HSE06 gives a silicon vacancy (V_Si) in the vicinity of the Si(111)-SiO2 interface (1.9 Å into the Si from interface 1, at a site bonded to 4 Si) (remark: one site in one model) a total spin magnetisation in charge state +1 of 1 μ_B, a shortest distance between Si atoms on opposite sides of the vacancy, charge state +1 of 2.73 Å and a largest atomic Hirshfeld spin population, on Si, charge state +1 of 0.46 μ_B. HSE06 predicts that a missing C atom near the SiO2/4H-SiC(11-20) interface (6.9 Å into the 4H-SiC from interface 1, at a site bonded to 4 Si) (remark: one site in one model) has a total spin magnetisation in charge state -1 of 1 μ_B, a shortest distance between Si atoms on opposite sides of the vacancy, charge state -1 of 2.53 Å and a largest atomic Hirshfeld spin population, on Si, charge state -1 of 0.20 μ_B. HSE06 gives an O vacancy with added 2 H near the interface of amorphous ZrO2 on amorphous SiO2 (1.2 Å into the amorphous ZrO2 from interface 1) (remark: one site in one model) a total spin magnetisation in charge state +1 of 1 μ_B and a largest atomic Hirshfeld spin population, on Zr, charge state +1 of 0.45 μ_B. HSE06-D3(BJ) on r2SCAN+rVV10 geometries gives a single Se atom on free-standing graphene with a divacancy whose 4 edge carbons are substituted by N (where it lands) (remark: the spin state depends on the k-mesh) a net spin magnetisation of 0.00 μ_B. HSE06 predicts that near-interface N_O in an a-SiO2/a-InGaZnO4 stack (0.8 Å into the amorphous InGaZnO4 from interface 1, at a site bonded to 1 Ga + 1 In + 1 Si) (remark: one site in one model) has a total spin magnetisation in charge state +5 of 0.00 μ_B, a minimum bond length at the N atom (N–O bond), charge state +5 of 1.216 Å and an IAO charge of the N atom, charge state +5 of 0.36 e. HSE06+D3(BJ) gives V_Mo near the a-SiO2/1L-MoS2 interface (3.1 Å into the monolayer MoS2 from interface 2, at a site bonded to 6 S) (remark: one site in one model; the carrier is trapped on other atoms nearby) a total spin magnetisation in charge state 0 of 2 μ_B, a shortest distance between S atoms on opposite sides of the vacancy, charge state 0 of 2.05 Å and a largest atomic Hirshfeld spin population, on Mo, charge state 0 of 0.59 μ_B. HSE06 predicts that interstitial H near the a-Al2O3/a-SiO2 interface (1.5 Å into the amorphous Al2O3 from interface 1, bonded to 1 O at charge +1, bonded to 2 Al at charge -1) (remark: one site in one model; the H stays a proton, with its electrons on the stack's own atoms) has a total spin magnetisation in charge state 0 of 1 μ_B, a minimum bond length at the H atom (H–O bond), charge state 0 of 0.965 Å, an IAO charge of the H atom, charge state 0 of 0.36 e and a largest atomic Hirshfeld spin population, on Al, charge state 0 of 0.45 μ_B. HSE06-D3(BJ) on r2SCAN+rVV10 geometries gives a single P atom on free-standing monolayer 1H-WSe2 with two Se vacancies, one per face, as close together as possible (where it lands) a net spin magnetisation of 1 μ_B and a calculated HOMO–LUMO gap at the Γ point in a periodic sheet of 79 atoms of 1.13 eV.